Relaxed structures from a DFT study of H2 adsorbed on Ru(0001) precovered with 2.5 (MeCp) per nm²

They can include metastable forms and reference structures, such as a clean host or a free molecule. Learned potentials proposed many of the starting structures, and made any amorphous part.

A slab (C24H30Ru100), relaxed in rev-vdW-DF2 with the first 50 atoms held:
154
Lattice="13.5531 0 0 -6.7765 11.7373 0 0 0 22.5" pbc="T T F"
Ru 0 1.565 6
Ru 2.711 1.565 6
Ru 5.421 1.565 6
Ru 8.132 1.565 6
Ru 10.842 1.565 6
Ru -1.355 3.912 6
Ru 1.355 3.912 6
Ru 4.066 3.912 6
Ru 6.777 3.912 6
Ru 9.487 3.912 6
Ru -2.711 6.26 6
Ru 0 6.26 6
Ru 2.711 6.26 6
Ru 5.421 6.26 6
Ru 8.132 6.26 6
Ru -4.066 8.607 6
Ru -1.355 8.607 6
Ru 1.355 8.607 6
Ru 4.066 8.607 6
Ru 6.776 8.607 6
Ru -5.421 10.955 6
Ru -2.711 10.955 6
Ru 0 10.955 6
Ru 2.711 10.955 6
Ru 5.421 10.955 6
Ru 1.355 0.782 8.138
Ru 4.066 0.782 8.138
Ru 6.777 0.782 8.138
Ru 9.487 0.782 8.138
Ru 12.198 0.782 8.138
Ru 0 3.13 8.138
Ru 2.711 3.13 8.138
Ru 5.421 3.13 8.138
Ru 8.132 3.13 8.138
Ru 10.843 3.13 8.138
Ru -1.355 5.477 8.138
Ru 1.355 5.477 8.138
Ru 4.066 5.477 8.138
Ru 6.777 5.477 8.138
Ru 9.487 5.477 8.138
Ru -2.711 7.825 8.138
Ru 0 7.825 8.138
Ru 2.711 7.825 8.138
Ru 5.421 7.825 8.138
Ru 8.132 7.825 8.138
Ru -4.066 10.172 8.138
Ru -1.355 10.172 8.138
Ru 1.355 10.172 8.138
Ru 4.066 10.172 8.138
Ru 6.777 10.172 8.138
Ru -1.354 3.904 10.236
Ru 0.002 1.563 10.266
Ru 2.708 1.569 10.288
Ru 5.41 1.578 10.269
Ru 8.122 1.565 10.289
Ru 10.833 1.561 10.276
Ru 1.351 3.919 10.258
Ru 4.064 3.912 10.259
Ru 6.775 3.914 10.256
Ru 9.487 3.924 10.274
Ru 2.716 6.248 10.28
Ru -2.714 6.256 10.269
Ru 0.002 6.263 10.291
Ru 5.426 6.26 10.281
Ru 8.138 6.253 10.299
Ru -4.064 8.61 10.256
Ru -1.351 8.611 10.272
Ru 1.355 8.608 10.264
Ru 4.062 8.616 10.255
Ru 6.779 8.618 10.276
Ru -5.43 10.956 10.265
Ru -2.712 10.963 10.28
Ru -0.001 10.951 10.264
Ru 2.701 10.953 10.266
Ru 5.426 10.952 10.262
Ru 1.371 0.786 12.31
Ru 4.022 0.768 12.324
Ru 9.479 0.802 12.311
Ru 0.009 3.114 12.315
Ru 8.119 3.123 12.321
Ru 10.837 3.132 12.337
Ru 1.357 5.494 12.319
Ru 6.794 5.491 12.336
Ru -2.726 7.83 12.326
Ru 0.037 7.808 12.319
Ru 2.708 7.822 12.312
Ru 5.418 7.828 12.321
Ru 4.071 10.149 12.34
Ru -4.082 10.172 12.337
Ru 6.79 0.784 12.366
Ru 12.213 0.78 12.373
Ru 2.691 3.133 12.427
Ru 5.405 3.127 12.378
Ru -1.336 5.487 12.368
Ru 4.062 5.5 12.372
Ru 8.135 7.823 12.366
Ru -1.377 10.151 12.366
Ru 1.343 10.162 12.44
Ru 9.492 5.466 12.46
Ru 6.777 10.194 12.452
H 6.813 7.048 13.435
H -4.131 8.656 13.432
C -1.483 4.259 14.384
C 4.466 10.234 14.447
C -1.082 11.583 14.391
C 4.443 11.699 14.392
C 7.053 0.363 14.475
C 12.571 0.468 14.499
C 3.373 2.949 14.529
C 4.835 3.187 14.487
C 10.805 3.518 14.451
C 2.709 4.229 14.495
C 5.006 4.629 14.457
C 3.725 5.303 14.509
C -1.75 5.678 14.489
C 0.353 9.737 14.499
C -1.073 10.123 14.495
C 1.168 10.919 14.53
C 9.736 4.528 14.59
C -3.217 5.825 14.574
C 5.885 9.861 14.556
C 6.696 11.036 14.616
H 4.819 0.419 14.718
H 10.348 0.556 14.685
H -0.53 3.808 14.687
H 7.862 3.429 14.802
H 5.925 5.125 14.77
H 1.708 4.392 14.903
H 0.676 8.778 14.914
H 1.893 0.124 15.024
H 7.294 1.277 15.021
H -0.741 1.41 14.996
H 2.934 2.069 15.002
H 5.528 2.555 15.048
H 10.743 2.59 15.026
H -1.057 6.376 14.961
H -3.704 6.701 15.004
H 2.623 7.115 14.961
H 6.215 8.902 14.958
H 3.701 9.661 14.978
H 2.131 10.948 15.032
H 4.386 7.24 15.192
C 8.466 4.202 15.319
C 3.522 6.568 15.302
H -2.044 8.343 15.256
H -3.048 9.803 15.305
H 7.839 5.096 15.433
C -2.026 9.428 15.432
H -5.076 10.139 15.419
C -5.589 11.11 15.418
H 8.705 3.811 16.327
H 3.396 6.34 16.378
H -1.717 9.601 16.482
H -5.829 11.38 16.464

A slab (C24H30Ru100), relaxed in rev-vdW-DF2 with the first 50 atoms held:
154
Lattice="13.5531 0 0 -6.7765 11.7373 0 0 0 22.5" pbc="T T F"
Ru 0 1.565 6
Ru 2.711 1.565 6
Ru 5.421 1.565 6
Ru 8.132 1.565 6
Ru 10.842 1.565 6
Ru -1.355 3.912 6
Ru 1.355 3.912 6
Ru 4.066 3.912 6
Ru 6.777 3.912 6
Ru 9.487 3.912 6
Ru -2.711 6.26 6
Ru 0 6.26 6
Ru 2.711 6.26 6
Ru 5.421 6.26 6
Ru 8.132 6.26 6
Ru -4.066 8.607 6
Ru -1.355 8.607 6
Ru 1.355 8.607 6
Ru 4.066 8.607 6
Ru 6.776 8.607 6
Ru -5.421 10.955 6
Ru -2.711 10.955 6
Ru 0 10.955 6
Ru 2.711 10.955 6
Ru 5.421 10.955 6
Ru 1.355 0.782 8.138
Ru 4.066 0.782 8.138
Ru 6.777 0.782 8.138
Ru 9.487 0.782 8.138
Ru 12.198 0.782 8.138
Ru 0 3.13 8.138
Ru 2.711 3.13 8.138
Ru 5.421 3.13 8.138
Ru 8.132 3.13 8.138
Ru 10.843 3.13 8.138
Ru -1.355 5.477 8.138
Ru 1.355 5.477 8.138
Ru 4.066 5.477 8.138
Ru 6.777 5.477 8.138
Ru 9.487 5.477 8.138
Ru -2.711 7.825 8.138
Ru 0 7.825 8.138
Ru 2.711 7.825 8.138
Ru 5.421 7.825 8.138
Ru 8.132 7.825 8.138
Ru -4.066 10.172 8.138
Ru -1.355 10.172 8.138
Ru 1.355 10.172 8.138
Ru 4.066 10.172 8.138
Ru 6.777 10.172 8.138
Ru -1.352 3.91 10.245
Ru -0.006 1.556 10.26
Ru 2.711 1.567 10.293
Ru 5.414 1.564 10.27
Ru 8.131 1.561 10.275
Ru 10.84 1.566 10.297
Ru 1.364 3.913 10.264
Ru 4.066 3.919 10.263
Ru 6.772 3.911 10.253
Ru 9.486 3.92 10.276
Ru 5.415 6.249 10.276
Ru -2.718 6.252 10.255
Ru -0.002 6.268 10.271
Ru 2.715 6.258 10.262
Ru 8.138 6.257 10.286
Ru -4.062 8.613 10.264
Ru -1.352 8.615 10.289
Ru 1.352 8.615 10.273
Ru 4.053 8.6 10.264
Ru 6.772 8.609 10.292
Ru -5.428 10.953 10.262
Ru -2.718 10.963 10.262
Ru 0 10.95 10.26
Ru 2.71 10.957 10.265
Ru 5.428 10.954 10.265
Ru 4.065 0.813 12.327
Ru 9.496 0.763 12.318
Ru 0.011 3.123 12.299
Ru 2.735 3.12 12.306
Ru 8.104 3.145 12.307
Ru 5.431 3.158 12.314
Ru -1.377 5.477 12.337
Ru 6.772 5.452 12.334
Ru -2.705 7.823 12.334
Ru -0.026 7.812 12.315
Ru 5.434 7.816 12.319
Ru -4.064 10.16 12.334
Ru 4.057 10.159 12.313
Ru 1.386 0.789 12.417
Ru 6.773 0.816 12.35
Ru 12.208 0.763 12.357
Ru 10.828 3.113 12.396
Ru 1.356 5.46 12.371
Ru 2.734 7.818 12.351
Ru 8.12 7.814 12.358
Ru -1.348 10.162 12.38
Ru 1.353 10.181 12.437
Ru 6.778 10.163 12.419
Ru 4.061 5.454 12.465
Ru 9.457 5.457 12.455
H 6.797 7.049 13.438
H -4.048 8.602 13.406
C -1.877 3.841 14.424
C -1.805 5.308 14.445
C 1.558 6.676 14.399
C -1.048 11.703 14.402
C 1.463 0.006 14.507
C 7.008 0.65 14.476
C 12.715 0.6 14.469
C 0.548 1.118 14.479
C 10.294 3.424 14.502
C 1.773 5.248 14.497
C -3.201 5.772 14.528
C 2.849 7.367 14.455
C 0.622 10.057 14.523
C -0.856 10.254 14.505
C 7.432 10.507 14.546
C 1.264 11.347 14.508
C 9.458 4.65 14.59
C 3.234 5.023 14.607
C 3.87 6.305 14.566
H 4 10.127 14.604
C 6.051 10.872 14.555
H 4.796 0.449 14.723
H 0.62 7.153 14.702
H -1.049 3.222 14.773
H 2.46 0.063 14.945
H 0.811 2.101 14.877
H -3.469 6.75 14.929
H 2.264 11.53 14.908
H 7.135 1.623 14.951
H 9.981 2.492 14.981
H 3.347 2.887 15.008
H 1.062 4.576 14.984
H -1.024 5.81 15.025
H 4.86 6.482 14.989
H 2.956 8.294 15.022
H 1.06 9.201 15.038
H 7.8 9.57 14.966
H 11.933 1.101 15.051
H 7.468 3.901 15.059
H 5.236 8.975 15.187
C 4.963 10.039 15.159
H 4.872 3.765 15.255
H 7.683 5.64 15.329
H -1.594 8.367 15.278
H -2.78 9.681 15.329
C 3.779 3.84 15.361
C 8.187 4.665 15.399
C -1.713 9.448 15.454
H 4.751 10.384 16.19
H 3.536 3.943 16.437
H 8.423 4.468 16.462
H -1.427 9.661 16.503

A slab (C24H30Ru100), relaxed in rev-vdW-DF2 with the first 50 atoms held:
154
Lattice="13.5531 0 0 -6.7765 11.7373 0 0 0 22.5" pbc="T T F"
Ru 0 1.565 6
Ru 2.711 1.565 6
Ru 5.421 1.565 6
Ru 8.132 1.565 6
Ru 10.842 1.565 6
Ru -1.355 3.912 6
Ru 1.355 3.912 6
Ru 4.066 3.912 6
Ru 6.777 3.912 6
Ru 9.487 3.912 6
Ru -2.711 6.26 6
Ru 0 6.26 6
Ru 2.711 6.26 6
Ru 5.421 6.26 6
Ru 8.132 6.26 6
Ru -4.066 8.607 6
Ru -1.355 8.607 6
Ru 1.355 8.607 6
Ru 4.066 8.607 6
Ru 6.776 8.607 6
Ru -5.421 10.955 6
Ru -2.711 10.955 6
Ru 0 10.955 6
Ru 2.711 10.955 6
Ru 5.421 10.955 6
Ru 1.355 0.782 8.138
Ru 4.066 0.782 8.138
Ru 6.777 0.782 8.138
Ru 9.487 0.782 8.138
Ru 12.198 0.782 8.138
Ru 0 3.13 8.138
Ru 2.711 3.13 8.138
Ru 5.421 3.13 8.138
Ru 8.132 3.13 8.138
Ru 10.843 3.13 8.138
Ru -1.355 5.477 8.138
Ru 1.355 5.477 8.138
Ru 4.066 5.477 8.138
Ru 6.777 5.477 8.138
Ru 9.487 5.477 8.138
Ru -2.711 7.825 8.138
Ru 0 7.825 8.138
Ru 2.711 7.825 8.138
Ru 5.421 7.825 8.138
Ru 8.132 7.825 8.138
Ru -4.066 10.172 8.138
Ru -1.355 10.172 8.138
Ru 1.355 10.172 8.138
Ru 4.066 10.172 8.138
Ru 6.777 10.172 8.138
Ru 6.776 3.918 10.238
Ru 0.002 1.568 10.265
Ru 2.709 1.567 10.297
Ru 5.42 1.561 10.275
Ru 8.141 1.567 10.277
Ru 10.849 1.565 10.283
Ru -1.352 3.916 10.257
Ru 1.357 3.921 10.271
Ru 4.065 3.913 10.259
Ru 9.492 3.921 10.265
Ru -2.711 6.26 10.282
Ru -0.002 6.266 10.275
Ru 2.707 6.254 10.265
Ru 5.422 6.256 10.289
Ru 8.139 6.254 10.27
Ru -4.067 8.607 10.262
Ru -1.36 8.619 10.287
Ru 1.35 8.62 10.267
Ru 4.062 8.606 10.272
Ru 6.78 8.601 10.282
Ru -0.003 10.947 10.261
Ru -5.431 10.957 10.273
Ru -2.717 10.956 10.265
Ru 2.719 10.955 10.27
Ru 5.427 10.962 10.262
Ru 1.376 0.813 12.326
Ru 4.029 0.788 12.334
Ru 6.771 0.803 12.332
Ru 9.503 0.814 12.313
Ru -0.015 3.141 12.319
Ru 2.736 3.105 12.322
Ru 5.406 3.128 12.308
Ru 10.877 3.13 12.319
Ru 8.145 3.155 12.349
Ru -1.356 5.474 12.32
Ru -2.704 7.835 12.324
Ru -0.037 7.803 12.314
Ru 5.438 7.821 12.312
Ru 8.17 7.827 12.322
Ru -4.069 10.153 12.319
Ru 12.209 0.792 12.443
Ru 1.326 5.463 12.401
Ru 4.048 5.482 12.419
Ru 6.778 5.496 12.4
Ru 2.723 7.82 12.35
Ru -1.382 10.17 12.436
Ru 1.32 10.161 12.39
Ru 4.059 10.195 12.359
Ru 6.802 10.164 12.377
Ru 9.533 5.49 12.452
C 6.991 4.495 14.44
C 1.577 6.673 14.444
C 5.503 9.72 14.421
C 0.98 11.591 14.428
C 11.627 0.235 14.537
C 13.064 0.181 14.526
C 6.518 0.612 14.453
C 8.213 3.671 14.456
C 3.18 4.977 14.512
C 1.725 5.235 14.533
C 7.362 5.894 14.482
C 8.837 5.953 14.534
C 3.88 6.232 14.506
C 2.885 7.327 14.451
C 0.678 10.169 14.496
C 6.724 10.505 14.518
C 4.334 10.588 14.468
C -1.346 11.37 14.484
C 9.35 4.612 14.56
C -0.805 10.036 14.575
H 8.714 0.282 14.739
H 5.47 8.672 14.74
H 11.121 3.363 14.849
H 6.032 4.119 14.81
H 0.667 7.178 14.78
H 0.146 0.97 14.933
H 6.423 1.589 14.928
H 3.596 4.054 14.923
H -2.345 11.62 14.851
H 11.067 1.048 15.003
H 8.243 2.749 15.047
H 0.829 3.32 15.015
H 4.856 6.358 14.971
H 6.756 6.665 14.96
H 9.374 6.791 14.984
H 3.046 8.244 15.024
H 1.321 9.477 15.046
H 3.433 10.296 15.011
H -1.236 7.957 15.093
H -4.737 10.605 15.065
H 8.102 8.983 15.198
C 10.601 4.233 15.296
H -0.233 4.724 15.267
H -2.239 5.07 15.303
C -5.652 10.056 15.345
C 0.802 4.372 15.35
C -1.475 8.981 15.421
H -2.57 9.086 15.369
H 2.853 1.613 15.618
H 10.352 3.971 16.343
H 2.897 1.595 16.372
H 1.094 4.397 16.418
H -5.843 10.231 16.422
H -1.166 9.089 16.479

A slab (C24H30Ru100), relaxed in rev-vdW-DF2 with the first 50 atoms held:
154
Lattice="13.5531 0 0 -6.7765 11.7373 0 0 0 22.5" pbc="T T F"
Ru 0 1.565 6
Ru 2.711 1.565 6
Ru 5.421 1.565 6
Ru 8.132 1.565 6
Ru 10.842 1.565 6
Ru -1.355 3.912 6
Ru 1.355 3.912 6
Ru 4.066 3.912 6
Ru 6.777 3.912 6
Ru 9.487 3.912 6
Ru -2.711 6.26 6
Ru 0 6.26 6
Ru 2.711 6.26 6
Ru 5.421 6.26 6
Ru 8.132 6.26 6
Ru -4.066 8.607 6
Ru -1.355 8.607 6
Ru 1.355 8.607 6
Ru 4.066 8.607 6
Ru 6.776 8.607 6
Ru -5.421 10.955 6
Ru -2.711 10.955 6
Ru 0 10.955 6
Ru 2.711 10.955 6
Ru 5.421 10.955 6
Ru 1.355 0.782 8.138
Ru 4.066 0.782 8.138
Ru 6.777 0.782 8.138
Ru 9.487 0.782 8.138
Ru 12.198 0.782 8.138
Ru 0 3.13 8.138
Ru 2.711 3.13 8.138
Ru 5.421 3.13 8.138
Ru 8.132 3.13 8.138
Ru 10.843 3.13 8.138
Ru -1.355 5.477 8.138
Ru 1.355 5.477 8.138
Ru 4.066 5.477 8.138
Ru 6.777 5.477 8.138
Ru 9.487 5.477 8.138
Ru -2.711 7.825 8.138
Ru 0 7.825 8.138
Ru 2.711 7.825 8.138
Ru 5.421 7.825 8.138
Ru 8.132 7.825 8.138
Ru -4.066 10.172 8.138
Ru -1.355 10.172 8.138
Ru 1.355 10.172 8.138
Ru 4.066 10.172 8.138
Ru 6.777 10.172 8.138
Ru -1.347 3.916 10.239
Ru 6.781 3.903 10.247
Ru 9.477 3.927 10.246
Ru -0.002 1.562 10.277
Ru 2.711 1.564 10.283
Ru 5.426 1.558 10.277
Ru 8.128 1.575 10.296
Ru 10.837 1.567 10.262
Ru 1.35 3.92 10.273
Ru 4.072 3.913 10.271
Ru -2.712 6.255 10.275
Ru 0.009 6.254 10.293
Ru 2.708 6.256 10.267
Ru 5.417 6.275 10.275
Ru 8.142 6.269 10.28
Ru -4.072 8.609 10.274
Ru -1.354 8.601 10.287
Ru 1.357 8.61 10.275
Ru 4.079 8.619 10.272
Ru 6.781 8.615 10.283
Ru -5.421 10.956 10.267
Ru -2.71 10.962 10.256
Ru -0.004 10.961 10.27
Ru 2.704 10.958 10.273
Ru 5.432 10.956 10.259
Ru 1.373 0.796 12.312
Ru 9.48 0.815 12.318
Ru 0.015 3.129 12.311
Ru 2.7 3.105 12.317
Ru 5.438 3.129 12.313
Ru 8.132 3.137 12.313
Ru 10.831 3.157 12.332
Ru 4.069 5.461 12.333
Ru -2.724 7.828 12.314
Ru 0.005 7.829 12.304
Ru 5.443 7.848 12.317
Ru 8.145 7.867 12.325
Ru -4.073 10.155 12.315
Ru 1.35 10.181 12.321
Ru 4.069 10.184 12.343
Ru 4.083 0.78 12.379
Ru 12.211 0.807 12.355
Ru -1.346 5.494 12.416
Ru 1.383 5.47 12.45
Ru 6.769 5.5 12.387
Ru 9.478 5.522 12.436
Ru 2.706 7.826 12.382
Ru -1.347 10.139 12.397
Ru 6.818 0.796 12.462
Ru 6.782 10.189 12.485
H 6.697 5.027 14.018
H 6.755 6.007 14.015
C 11.158 0.032 14.394
C 10.813 3.649 14.432
C 3.669 7.078 14.415
C 4.658 0.502 14.48
C 12.5 0.567 14.486
C -1.557 4.53 14.453
C 9.649 4.551 14.482
C 3.777 5.619 14.457
C -1.99 5.906 14.497
C 2.276 7.454 14.505
C 4.429 10.312 14.458
C -0.669 10.351 14.473
C -2.051 10.77 14.463
C 0.16 11.581 14.501
C 6.056 0.988 14.565
C 2.411 5.093 14.585
C 10.078 5.926 14.555
C 1.498 6.197 14.582
C 5.862 9.957 14.563
C 6.651 11.155 14.599
H 10.264 0.605 14.672
H 4.49 7.719 14.741
H 2.802 2.965 14.778
H -0.597 4.194 14.845
H -2.866 10.146 14.832
H 8.684 4.224 14.874
H -0.337 9.415 14.928
H 1.778 0.377 15.004
H -0.824 1.521 14.966
H 10.806 2.729 15.026
H 5.786 3.093 15.02
H 4.596 5.135 14.995
H -1.415 6.708 14.966
H 1.933 8.373 14.985
H 6.211 9.029 15.022
H 3.662 9.76 15.004
H 1.153 11.597 14.96
H 3.896 0.997 15.093
H 0.522 6.15 15.063
H -3.868 7.992 15.087
H 7.438 2.484 15.29
H 1.158 3.434 15.259
C 2.203 3.767 15.259
H 8.289 6.916 15.291
H -5.032 10.364 15.334
C 6.373 2.222 15.362
C 9.383 6.975 15.386
C -5.624 11.288 15.381
H 2.55 3.835 16.308
H 6.124 2.05 16.428
H -5.859 11.5 16.443
H -3.908 6.839 16.453

A slab (C24H30Ru100), relaxed in rev-vdW-DF2 with the first 50 atoms held:
154
Lattice="13.5531 0 0 -6.7765 11.7373 0 0 0 25" pbc="T T F"
Ru 0 1.565 6
Ru 2.711 1.565 6
Ru 5.421 1.565 6
Ru 8.132 1.565 6
Ru 10.842 1.565 6
Ru -1.355 3.912 6
Ru 1.355 3.912 6
Ru 4.066 3.912 6
Ru 6.777 3.912 6
Ru 9.487 3.912 6
Ru -2.711 6.26 6
Ru 0 6.26 6
Ru 2.711 6.26 6
Ru 5.421 6.26 6
Ru 8.132 6.26 6
Ru -4.066 8.607 6
Ru -1.355 8.607 6
Ru 1.355 8.607 6
Ru 4.066 8.607 6
Ru 6.776 8.607 6
Ru -5.421 10.955 6
Ru -2.711 10.955 6
Ru 0 10.955 6
Ru 2.711 10.955 6
Ru 5.421 10.955 6
Ru 1.355 0.782 8.138
Ru 4.066 0.782 8.138
Ru 6.777 0.782 8.138
Ru 9.487 0.782 8.138
Ru 12.198 0.782 8.138
Ru 0 3.13 8.138
Ru 2.711 3.13 8.138
Ru 5.421 3.13 8.138
Ru 8.132 3.13 8.138
Ru 10.843 3.13 8.138
Ru -1.355 5.477 8.138
Ru 1.355 5.477 8.138
Ru 4.066 5.477 8.138
Ru 6.777 5.477 8.138
Ru 9.487 5.477 8.138
Ru -2.711 7.825 8.138
Ru 0 7.825 8.138
Ru 2.711 7.825 8.138
Ru 5.421 7.825 8.138
Ru 8.132 7.825 8.138
Ru -4.066 10.172 8.138
Ru -1.355 10.172 8.138
Ru 1.355 10.172 8.138
Ru 4.066 10.172 8.138
Ru 6.777 10.172 8.138
Ru -0.002 1.566 10.249
Ru 2.709 1.56 10.298
Ru 5.42 1.563 10.268
Ru 8.127 1.559 10.275
Ru 10.838 1.557 10.274
Ru -1.361 3.919 10.263
Ru 1.366 3.914 10.259
Ru 4.064 3.92 10.268
Ru 6.786 3.912 10.262
Ru 9.486 3.917 10.264
Ru -2.717 6.257 10.264
Ru -0.002 6.257 10.293
Ru 2.717 6.256 10.269
Ru 5.422 6.258 10.292
Ru 8.141 6.262 10.273
Ru -4.068 8.604 10.255
Ru -1.351 8.601 10.271
Ru 1.356 8.598 10.267
Ru 4.065 8.604 10.27
Ru 6.775 8.609 10.285
Ru -5.426 10.949 10.276
Ru 2.705 10.95 10.291
Ru -2.705 10.956 10.276
Ru 0.006 10.957 10.261
Ru 5.429 10.951 10.261
Ru 4.078 0.799 12.319
Ru 9.51 0.766 12.316
Ru 12.21 0.76 12.345
Ru 0 3.144 12.299
Ru 5.438 3.124 12.313
Ru 8.121 3.152 12.348
Ru -1.358 5.495 12.306
Ru 6.782 5.515 12.314
Ru -2.742 7.822 12.315
Ru -0.027 7.808 12.327
Ru 2.743 7.834 12.321
Ru 5.438 7.819 12.329
Ru 8.143 7.815 12.324
Ru -4.06 10.141 12.308
Ru 4.068 10.156 12.324
Ru 1.375 0.773 12.402
Ru 6.774 0.767 12.447
Ru 2.725 3.148 12.358
Ru 10.854 3.138 12.377
Ru 1.333 5.502 12.421
Ru 4.089 5.497 12.435
Ru -1.378 10.154 12.354
Ru 1.372 10.173 12.377
Ru 9.5 5.489 12.466
Ru 6.797 10.131 12.454
C 0.326 1.104 14.443
C 9.736 2.729 14.418
C -0.114 9.663 14.403
C 1.365 0.104 14.504
C 5.876 0.129 14.52
C 7.315 0.176 14.526
C 12.565 0.446 14.45
C 8.465 3.457 14.453
C 2.65 3.71 14.463
C 10.83 3.665 14.505
C 1.488 4.624 14.48
C 3.849 4.569 14.537
C 3.438 5.945 14.534
C 1.96 5.986 14.504
C -1.324 10.46 14.48
C 1.069 10.522 14.501
C 6.066 10.736 14.514
H 5.498 3.155 14.644
C 8.824 4.887 14.551
C 10.251 5.028 14.597
C -6.066 10.508 14.57
H 9.825 1.684 14.729
H -0.095 8.611 14.719
H 0.461 2.126 14.8
H 5.243 0.916 14.937
H 0.514 4.338 14.882
H 1.393 6.806 14.947
H 5.346 10.021 14.921
H 2.333 0.283 14.981
H 11.743 0.876 15.032
H 7.866 0.969 15.03
H 7.618 3.063 15.019
H -1.772 3.422 14.987
H 8.149 5.635 14.972
H -1.547 6.23 15.047
H 4.04 6.743 14.973
H -2.237 10.106 14.962
H 2.63 2.789 15.059
H 5.908 4.821 15.143
H -4.405 9.198 15.065
C 5.114 4.064 15.162
H -3.092 7.086 15.242
H 7.549 8.446 15.219
H 2.545 9.116 15.25
H 3.073 10.81 15.264
C -2.595 6.112 15.37
C 8.104 9.385 15.363
C 2.205 10.149 15.423
H 4.929 3.766 16.213
H -2.594 5.859 16.448
H -5.461 9.636 16.442
H 1.893 10.244 16.482
H 5.712 7.183 16.847
H 6.351 6.796 16.919

A slab (C24H30Ru100), relaxed in rev-vdW-DF2 with the first 50 atoms held:
154
Lattice="13.5531 0 0 -6.7765 11.7373 0 0 0 25" pbc="T T F"
Ru 0 1.565 6
Ru 2.711 1.565 6
Ru 5.421 1.565 6
Ru 8.132 1.565 6
Ru 10.842 1.565 6
Ru -1.355 3.912 6
Ru 1.355 3.912 6
Ru 4.066 3.912 6
Ru 6.777 3.912 6
Ru 9.487 3.912 6
Ru -2.711 6.26 6
Ru 0 6.26 6
Ru 2.711 6.26 6
Ru 5.421 6.26 6
Ru 8.132 6.26 6
Ru -4.066 8.607 6
Ru -1.355 8.607 6
Ru 1.355 8.607 6
Ru 4.066 8.607 6
Ru 6.776 8.607 6
Ru -5.421 10.955 6
Ru -2.711 10.955 6
Ru 0 10.955 6
Ru 2.711 10.955 6
Ru 5.421 10.955 6
Ru 1.355 0.782 8.138
Ru 4.066 0.782 8.138
Ru 6.777 0.782 8.138
Ru 9.487 0.782 8.138
Ru 12.198 0.782 8.138
Ru 0 3.13 8.138
Ru 2.711 3.13 8.138
Ru 5.421 3.13 8.138
Ru 8.132 3.13 8.138
Ru 10.843 3.13 8.138
Ru -1.355 5.477 8.138
Ru 1.355 5.477 8.138
Ru 4.066 5.477 8.138
Ru 6.777 5.477 8.138
Ru 9.487 5.477 8.138
Ru -2.711 7.825 8.138
Ru 0 7.825 8.138
Ru 2.711 7.825 8.138
Ru 5.421 7.825 8.138
Ru 8.132 7.825 8.138
Ru -4.066 10.172 8.138
Ru -1.355 10.172 8.138
Ru 1.355 10.172 8.138
Ru 4.066 10.172 8.138
Ru 6.777 10.172 8.138
Ru -1.354 3.901 10.235
Ru -0.001 1.557 10.264
Ru 2.705 1.567 10.289
Ru 5.406 1.575 10.267
Ru 8.124 1.565 10.288
Ru 10.835 1.565 10.286
Ru 1.353 3.917 10.257
Ru 4.062 3.914 10.266
Ru 6.774 3.919 10.259
Ru 9.492 3.923 10.285
Ru 2.715 6.25 10.278
Ru -2.716 6.26 10.264
Ru 0.001 6.266 10.29
Ru 5.426 6.259 10.285
Ru 8.136 6.257 10.294
Ru -4.074 8.607 10.261
Ru -1.355 8.614 10.277
Ru 1.355 8.611 10.267
Ru 4.064 8.61 10.255
Ru 6.782 8.608 10.271
Ru -0.004 10.948 10.264
Ru -5.428 10.95 10.271
Ru -2.715 10.958 10.279
Ru 2.705 10.955 10.266
Ru 5.427 10.954 10.264
Ru 1.36 0.787 12.313
Ru 4.015 0.762 12.325
Ru 9.477 0.8 12.312
Ru 0.01 3.105 12.312
Ru 8.119 3.128 12.319
Ru -1.346 5.482 12.345
Ru 1.352 5.488 12.315
Ru 6.785 5.515 12.328
Ru -2.745 7.84 12.317
Ru 0.036 7.81 12.318
Ru 2.703 7.816 12.312
Ru 5.441 7.821 12.318
Ru 8.136 7.825 12.333
Ru -4.078 10.147 12.325
Ru 4.07 10.146 12.332
Ru 6.783 0.787 12.352
Ru 12.21 0.759 12.409
Ru 2.689 3.134 12.432
Ru 5.408 3.127 12.366
Ru 10.836 3.139 12.371
Ru 4.072 5.502 12.405
Ru -1.377 10.149 12.383
Ru 1.343 10.168 12.44
Ru 9.465 5.489 12.474
Ru 6.8 10.158 12.451
C -1.639 4.127 14.379
C 4.452 10.244 14.436
C -1.089 11.567 14.397
C 4.56 11.711 14.438
C 7.019 0.42 14.462
C 12.725 0.351 14.529
C 3.432 2.925 14.52
C 4.87 3.278 14.463
C 10.577 3.547 14.475
C 2.66 4.14 14.519
C 4.915 4.743 14.468
C 3.585 5.296 14.543
C -1.732 5.579 14.456
C -3.171 5.898 14.537
C 5.832 9.743 14.507
C 0.447 9.803 14.519
C -1 10.112 14.508
C 1.193 11.029 14.521
C 9.624 4.678 14.589
C 6.754 10.843 14.597
H 4.788 0.366 14.724
H -0.739 3.58 14.684
H 10.527 0.622 14.778
H 5.787 5.306 14.803
H 1.654 4.208 14.942
H 6.077 8.747 14.888
H -0.491 1.264 15.025
H 7.216 1.352 14.996
H 3.07 1.998 14.968
H 10.404 2.631 15.046
H 7.711 3.734 15.002
H -0.972 6.176 14.965
H -3.544 6.83 14.964
H 2.323 7.005 14.984
H 0.821 8.874 14.958
H 3.655 9.728 14.979
H 2.166 11.124 14.994
H 5.596 2.709 15.053
H -4.789 11.514 15.085
H 4.066 7.288 15.223
H -2.976 9.586 15.22
C 3.266 6.541 15.328
H -1.793 8.262 15.284
H -5.084 9.778 15.343
C 8.365 4.531 15.396
H 7.793 5.47 15.397
C -1.924 9.346 15.419
C -5.539 10.777 15.416
H 8.617 4.275 16.443
H 3.156 6.303 16.403
H -1.706 9.584 16.479
H -5.771 10.974 16.481
H 9.04 7.624 17.937
H -3.888 7.862 18.279
